elementary step (CH3)2NNH2(ad) → CH3N(CH2)NH2(ad) + H(ad) on acac-modified Ir(111) (ligand density 3.1 nm⁻²), 1.61 nm² cell, acac: acetylacetonate; rev-vdW-DF2 (remark: the layer has a lower arrangement that the search missed; the layer rearranges into a higher form than its reference, and a lower one may exist; the search may have missed a lower arrangement of the layer); length of the breaking C-H bond in the transition state 1.54 angstrom; imaginary frequency of the transition state (magnitude, rigid slab) 829 cm-1; q$_{Bader}$(ads) at the TS 0.29 e; change in forward activation energy on including zero-point energy -0.06 eV
amorphous indium gallium zinc oxide with an atomic ratio of In:Ga:Zn = 2:1:3, O atom (bonded to 2 Ga and 1 Zn; 3.97 Å from the defect) at an O vacancy holding one H (charge +1; as H on metal; the missing O was bonded to 1 Ga and 3 Zn; nearest metals Zn at 1.8 Å, Zn at 2.0 Å, Zn at 2.3 Å, Ga at 2.9 Å and Zn at 3.4 Å); LAK on r2SCAN geometries (remark: such values missed their lab check; a learned potential made the glass); ¹⁷O quadrupolar coupling constant C_Q 4.56 MHz
short-circuited IrO$_2$(101)/wz-AlN(0001)/IrO$_2$(101) heterostructure with each electrode terminated by its O plane, 8 cation planes thick, rutile IrO2 strained to fit the film, single domain, polarized from bottom to top, with one N vacancy in the outermost layer at the bottom interface, one per 50 Å², neutral cell; spin-polarized r2SCAN+rVV10 on geometries relaxed without spin (remark: not checked against measurements; an electrode reconstructed); VFE (uncorrected, relative to N$_2$ at 0 K) 0.11 eV
superlattice of alternating (001) layers of perovskite SrTiO$_3$ and LaScO$_3$, period of 1 + 1 cation planes, relaxed to zero stress; HSE06 on r2SCAN+rVV10 geometries (remark: not checked against measurements); E − 0.5 E(perovskite SrTiO$_3$) − 0.5 E(perovskite LaScO$_3$) 91.2 meV per formula unit